DFT results

bare TiN(100) versus amorphous SiO2 with 4.1 OH per nm², initial uptake of (2,4-dimethylpentadienyl)(ethylcyclopentadienyl)ruthenium after the inhibitor bis(dimethylamino)dimethylsilane (100 Pa; a layer with a one-molecule gap in each cell wherever it stays), precursor at 10 Pa; transition-state theory on rev-vdW-DF2//r2SCAN+rVV10 (no better than guessing on published processes) (remark: this method missed its lab check on sticking probabilities; first steps on ideal surfaces, not a film's selectivity; one patch of a glass that a learned potential made; the limits are for a further step that takes 1 s or no time; the slab has a lower form; this approach missed its lab check on selectivity; uptake on SiO2 is rough; uptake on TiN(100) is rough); lower-bound estimate of the decadic logarithm of the uptake-rate ratio of TiN(100) to SiO2 at 150 °C 3.3; lower-bound estimate of the decadic logarithm of the uptake-rate ratio of TiN(100) to SiO2 at 250 °C 0.0; log10(r_TiN(100)/r_SiO2) upper bound (150 °C) 6.6; log10(r_TiN(100)/r_SiO2) upper bound (250 °C) 4.1